DFT results

formula  symmetry  system  functional  remark  result  experiment
zinc blende ZnTe  -  Li substituting for Zn (LiZn)  HSE06  -  ε(0/−) − E_v 0.07 eV; E_c − ε(0/−) 2.24 eV  ZnTe (F-43m): defect level above the valence band 60.5 meV (for Li, acceptor)
HgCdTeSe  #160  La substituting for Hg (LaHg)  HSE06  -  ε(+/0) − E_v 0.40 eV; E_c − ε(+/0) 0.00 eV  -
AgMgF3  #167  (10-14) surface, outermost layer F, subsurface AgMgF, from the bulk band edges  r2SCAN  -  EA 4.28 eV  -
Ca8Al3  #2  neutral Al monovacancy (VAl), 1h position, fractional coordinates 0.5, 0.5, 0.5, under aluminum-rich conditions  r2SCAN  -  ΔE_f 1.39 eV  -
potassium hexafluoroarsenate  #166  Si substituting for As (SiAs)  r2SCAN with HSE06 band edges  further charges may be stable  E_ZPL (electron capture, initial charge 0) 4.00 eV; Franck–Condon relaxation energy on electron trapping by the 0 charge state 2.63 eV; mean phonon energy ħω for electron capture at q = 0 64 meV; lower bound on the HR factor for electron capture at charge 0 41.2; classical ΔE_b for nonradiative electron capture at charge 0 0.18 eV; PL peak position for radiative electron capture by the 0 charge state 1.38 eV  -
BaB2Se6  #64  electron trapped by its own lattice distortion  r2SCAN  -  trapping energy 0.70 eV; trap level below the conduction band edge 1.65 eV; energy cost of the lattice distortion 0.95 eV; activation energy for hopping 0.35 eV  -
Y3Pd4  #148  (10-11) surface, outermost layer half a plane of Pd, subsurface Pd and Y  r2SCAN  -  surface energy σ 1.40 J/m²  -
KScO2  #166  O monovacancy (VO)  r2SCAN with HSE06 band edges  further charges may be stable  ε(2+/+) − E_v 2.77 eV; E_c − ε(2+/+) 2.60 eV; ε(+/0) − E_v 4.18 eV; E_c − ε(+/0) 1.18 eV  -
C6H5Cu2N5  #14  N monovacancy (VN), 4e site (0.36, 0.67, 0.88), in equilibrium with the decomposition products of the host  r2SCAN+rVV10 with HSE06 band edges  further charges may be stable  defect formation energy with E_F halfway between the VBM and CBM 1.36 eV  -
zinc blende Si0.5Ge0.5  -  H–Ga complex (H_i–Ga_Si), ordered alloy  HSE06  -  association energy (energy cost of separating the pair) for Ga_Si′ + H_i• → (Ga_Si-H_i)× 0.77 eV; association energy (energy cost of separating the pair) for Ga_Si′ + H_i′ → (Ga_Si-H_i)′′ -0.34 eV  -
Sr2BN2F  #62  N-on-F antisite defect (NF)  r2SCAN with HSE06 band edges  further charges may be stable  no. of unpaired e⁻ (charge +3) 1; no. of unpaired e⁻ (charge +1) 1; no. of unpaired e⁻ (charge 0) 0.00; no. of unpaired e⁻ (charge -1) 1; no. of unpaired e⁻ (charge -2) 0.00  -
BaBPO5  P3221  B vacancy  r2SCAN with HSE06 band edges  -  ε(+/0) − E_v 1.43 eV; E_c − ε(+/0) 6.10 eV; ε(0/2−) − E_v 2.38 eV; E_c − ε(0/2−) 5.15 eV; ε(2−/3−) − E_v 3.12 eV; E_c − ε(2−/3−) 4.41 eV  -
wurtzite gallium nitride  #186  Zn–Sn complex (ZnGa–SnGa)  HSE06  -  total magnetic moment in charge state 0 0 Bohr magnetons  -
CuScS2  P3m1  interstitial Sc  r2SCAN with HSE06 band edges  further charges may be stable  ε(3+/2+) − E_v 1.01 eV; E_c − ε(3+/2+) 0.88 eV; ε(2+/+) − E_v 1.68 eV; E_c − ε(2+/+) 0.21 eV  -
ordered GaAs0.875P0.125  #216  (110) surface, outermost layer Ga4As3P, subsurface Ga4As4, from the bulk band edges  r2SCAN  -  ionization potential (IP) 5.15 eV  -
BaLaAuTeSe2  Cmcm  N on Te's site, in the growth that favours it most  r2SCAN+rVV10 with HSE06 band edges  -  defect formation energy with E_F halfway between the VBM and CBM 2.97 eV  -
SrCuScS3  Cmcm  Sr vacancy, in the growth that favours it most  r2SCAN with HSE06 band edges  further charges may be stable  formation energy (charge -1, Fermi level at VBM) 1.66 eV; formation energy (charge -2, Fermi level at VBM) 1.93 eV  -
SrAg2InGe  Imm2  (001) surface, ending in half a plane of Ag over Sr and, on the other side, ending in half a plane of Ag over In  r2SCAN  -  average surface energy 0.87 J/m²; directionally averaged mean tensile surface stress f 0.4 N/m  -
CaAl4  #139  (112) surface, outermost layer Al, subsurface CaAl2  r2SCAN  -  direction-averaged surface stress (tensile positive) 1.7 N/m  -
wolframite indium tantalate  #13  Ti substituting for Ta (TiTa), at the chemical potential limit most favorable to the defect  r2SCAN with HSE06 band edges  -  defect formation energy with E_F halfway between the VBM and CBM 0.29 eV  -
Sr4BiPO  #107  (110) surface, outermost layer half a plane of Sr, subsurface Sr2BiPO  r2SCAN+rVV10  -  energy separation of unfilled surface states below the conduction-band bottom 0.24 eV; direction-averaged surface stress (tensile positive) 0.5 N/m  -
ordered Hf0.5Zr0.5O2  #7  W–Sr complex (WHf–SrHf), ordered alloy  r2SCAN  some electrons of Sr_Hf–W_Hf(-5) may be the host's own; Sr_Hf–W_Hf(-5) may not be converged  ε(3−/5−) − E_v 4.28 eV  -
Al2TeSe2  I41md  Te vacancy  r2SCAN+rVV10 with HSE06 band edges  further charges may be stable  no. of unpaired e⁻ (charge +2) 0.00; no. of unpaired e⁻ (charge 0) 0.00; no. of unpaired e⁻ (charge -1) 1; no. of unpaired e⁻ (charge -2) 0.00  -
wurtzite AlN  P63mc  Zn on Al's site next to a vacancy of Al  PBE0  Zn_Al–v_Al can rearrange into a lower defect; v_Al can rearrange into a lower defect  association energy (energy cost of separating the pair) for Zn_Al′ + V_Al• → (Zn_Al-V_Al)× 0.56 eV; association energy (energy cost of separating the pair) for Zn_Al′ + V_Al× → (Zn_Al-V_Al)′ 0.04 eV; association energy (energy cost of separating the pair) for Zn_Al′ + V_Al′ → (Zn_Al-V_Al)′′ -0.23 eV; association energy (energy cost of separating the pair) for Zn_Al′ + V_Al′′ → (Zn_Al-V_Al)′′′ -0.79 eV  -